Simulation summary

MACE-MPA-0 (machine-learned potential) predicts that NaZnIrH₆ in F-43m (remark: without LO-TO splitting) has a top zone-centre optical mode of 2123 cm-1.

DFT (r2SCAN) gives L1₂-ordered Pt₃Ag (+2.4% biaxial strain in the (001) plane) (remark: without LO-TO splitting) a top zone-centre optical mode of 197 cm-1.

HSE06+D3(BJ) gives WMo3S8 in P-6m2 (remark: without LO-TO splitting) a top zone-centre optical mode of 505 cm-1.

MACE-MPA-0 (machine-learned potential) predicts that NiAgZn₅ in P4/mmm (remark: without LO-TO splitting) has a top zone-centre optical mode of 220 cm-1.

DFT-PBEsol predicts that Ga₅N₃As₂ in R3m (remark: without LO-TO splitting) has a top zone-centre optical mode of 624 cm-1.

rVV10 predicts that AlClBr₂ in P1 (remark: doubtful: it relaxed to a cell whose proportions differ from the given one's by over 8%; without LO-TO splitting) has a top zone-centre optical mode of 378 cm-1.

DFT-PBEsol predicts that ordered AlP₀.₅As₀.₅ in P3m1 (+2.4% biaxial strain in the (0001) plane, other dimensions held) (remark: without LO-TO splitting) has a top zone-centre optical mode of 395 cm-1.

SevenNet-0 (machine-learned potential) predicts that ordered CdPbS₀.₅Se₁.₅ in P3m1 (remark: without LO-TO splitting) has a top zone-centre optical mode of 193 cm-1.

DFT-PBEsol gives CdGeP₂ in I-42d (on the lattice of CdGeAs2) (remark: without LO-TO splitting) a top zone-centre optical mode of 314 cm-1.

DFT-PBEsol predicts that LuAgSSe in R-3m (remark: without LO-TO splitting) has a top zone-centre optical mode of 294 cm-1.

r²SCAN+rVV10 predicts that HfZrPtSe₆ in P3m1 (-0.5% biaxial strain in the (0001) plane) (remark: without LO-TO splitting) has a top zone-centre optical mode of 270 cm-1.

SevenNet-l3i5 (machine-learned potential) predicts that ordered Mg₀.₂₅Hg₀.₂₅Zn₀.₂₅Cd₀.₂₅Te in Cm (-1% biaxial strain in the (010) plane) (remark: without LO-TO splitting) has a top zone-centre optical mode of 228 cm-1.

DFT (r2SCAN) predicts that BaCdTiSe₄ in P4/nbm (on the lattice of BaZnTiSe4) (remark: without LO-TO splitting) has a top zone-centre optical mode of 352 cm-1.

DFT-PBEsol predicts that NiCrF₆ in R-3 (remark: not the ground state; without LO-TO splitting) has a top zone-centre optical mode of 557 cm-1.

DFT-PBEsol gives CaScZn₄ in Pmmm (+1% biaxial strain in the (001) plane) (remark: without LO-TO splitting) a top zone-centre optical mode of 228 cm-1.

hybrid DFT (HSE06) predicts that CsRbCaBrI₃ in Imm2 (remark: without LO-TO splitting) has a top zone-centre optical mode of 203 cm-1.

DFT (r2SCAN) gives Sr₂GaNbO₆ in Fm-3m (remark: without LO-TO splitting) a top zone-centre optical mode of 851 cm-1.

PET-MAD-S 1.6 (machine-learned potential) predicts that Ba2IrO4 in I4/mmm (remark: without LO-TO splitting) has a top zone-centre optical mode of 560 cm-1.

BEEF-vdW gives AgHg2GaTe4 in I-42m (+2.4% biaxial strain in the (001) plane) (remark: without LO-TO splitting) a top zone-centre optical mode of 170 cm-1.

DFT (r2SCAN) predicts that TiCo₄Ga in F-43m (remark: doubtful; without LO-TO splitting) has a top zone-centre optical mode of 386 cm-1.

PET-OMAD-S (machine-learned potential) gives ordered Ga₀.₇₅Al₀.₂₅P₀.₂₅As₀.₇₅ in R3m (on the lattice of In3AlPAs3) (remark: without LO-TO splitting) a top zone-centre optical mode of 312 cm-1.

DFT-PBEsol gives Sc₅Ru in C2/m (remark: without LO-TO splitting) a top zone-centre optical mode of 268 cm-1.

As measured, MgTe (phase not stated) has a zone-centre TO phonon of 235 cm⁻¹ (300 K, Raman spectroscopy). PET-MAD-S 1.6+D3(BJ) (machine-learned potential) gives MgTe in F-43m (remark: without LO-TO splitting) a top zone-centre optical mode of 247 cm-1.

DFT-PBEsol gives Pd5Ge in C2/m (remark: without LO-TO splitting) a top zone-centre optical mode of 245 cm-1.

SevenNet-0 (machine-learned potential) gives Ca₂BiTaO₆ in R-3 (remark: without LO-TO splitting) a top zone-centre optical mode of 711 cm-1.

DFT (LDA) gives RuPt in P4/mmm (remark: without LO-TO splitting) a top zone-centre optical mode of 217 cm-1.

DFT-PBEsol gives ordered Zr₀.₂₅Ti₀.₇₅Si in Pm (remark: without LO-TO splitting) a top zone-centre optical mode of 448 cm-1.

DFT (r2SCAN) gives TaW₄ in R-3m (-1% biaxial strain in the (11-20) plane) (remark: without LO-TO splitting) a top zone-centre optical mode of 209 cm-1.

DFT (r2SCAN) gives HfZrO4 in P-4m2 (at 10 GPa) (remark: without LO-TO splitting) a top zone-centre optical mode of 704 cm-1.

DFT (LDA) predicts that Pd2Cd5Ag in Cmmm (remark: without LO-TO splitting) has a top zone-centre optical mode of 195 cm-1.

PET-OMat-S (machine-learned potential) gives BeCdGe₂As₄ in I-4 (+2% uniaxial strain along [001], other dimensions held) (remark: without LO-TO splitting) a top zone-centre optical mode of 451 cm-1.

PET-OMat-S (machine-learned potential) predicts that Ca₂AuNi₂ in Immm (remark: without LO-TO splitting) has a top zone-centre optical mode of 214 cm-1.